Computed values

- In1 Ir2 O6 (P21/m): r2SCAN magnitude of the Ir quadrupole coupling constant 502 MHz, highest nuclear quadrupole resonance frequency of iridium 259 MHz
- Er1 In1 Pd1 (P-62m): r2SCAN width of the hyperbolic frequency range 0.00 eV
- Y4Al2S (C2/m): r2SCAN aluminum electric field gradient (V_zz) 1.94 ×10²¹ V/m², Al-site field-gradient asymmetry parameter 0.51, magnitude of the Al quadrupole coupling constant 6.88 MHz, highest nuclear quadrupole resonance frequency of aluminum 1.97 MHz, sulfur electric field gradient (V_zz) -0.87 ×10²¹ V/m², S-site field-gradient asymmetry parameter 0.06
- double perovskite Ba2ScSbO6, vacancy on the oxygen sublattice (VO): DD-RSH-CAM (remark: further charges may be stable) transition level ε(2+/0) measured from the VBM 3.34 eV, transition level ε(2+/0) measured down from the CBM 3.50 eV
- Al4 Au1 Rh3 (P4/mmm), 197Au Mössbauer spectrum: r2SCAN Au quadrupole splitting 0.77 mm/s, gold electric field gradient (V_zz) 7.29 ×10²¹ V/m², Au-site field-gradient asymmetry parameter 0.00
- BaZn2O3 (Immm), La on Ba's site, in the growth that favours it most: r2SCAN with HSE06 band edges (remark: further charges may be stable) formation energy in the +1 charge state with the Fermi level at the valence band maximum -1.38 eV, formation energy in the 0 charge state with the Fermi level at the valence band maximum 1.77 eV
- Ca2 P3 Sr3 (P63/mcm): r2SCAN+rVV10 formation energy from the elements -1.2 eV/atom
- Ni7Pd (P-6m2): r2SCAN+SOC palladium orbital moment m_orb for S ∥ c 0.027 μ_B, palladium orbital moment m_orb for S ∥ a 0.028 μ_B
- Al2 Ca3 O12 Si3 (Ia-3d), temp. 600 K: r2SCAN phonon frequency below which 50% of the heat is carried for a grain size of 100 nm 104 cm⁻¹, phonon frequency below which 90% of the heat is carried for a grain size of 100 nm 288 cm⁻¹
- Cd1 N8 Na4 U3 (R-3m), nickel at the uranium position (NiU), at the chemical potentials of the host's decomposition phases: r2SCAN with HSE06 band edges formation energy in the +1 charge state with the Fermi level at the valence band maximum 1.82 eV, formation energy in the 0 charge state with the Fermi level at the valence band maximum 2.61 eV, formation energy in the -1 charge state with the Fermi level at the valence band maximum 4.13 eV, formation energy in the -3 charge state with the Fermi level at the valence band maximum 7.42 eV, formation energy in the -4 charge state with the Fermi level at the valence band maximum 8.72 eV
- C (Fd-3m), As on C's site next to P on C's site: HSE06 (remark: As_C–P_C(-1) is lower with its parts further apart; As_C–P_C(-2) is lower with its parts further apart; at or just beyond a band edge in HSE06) transition level ε(-/2-) measured from the VBM 5.31 eV, transition level ε(-/2-) measured down from the CBM 0.00 eV
- Au1 Ir1 Ti2 (P4/mmm), 193Ir Mössbauer spectrum: r2SCAN Ir quadrupole splitting 0.38 mm/s, iridium electric field gradient (V_zz) 2.45 ×10²¹ V/m², Ir-site field-gradient asymmetry parameter 0.00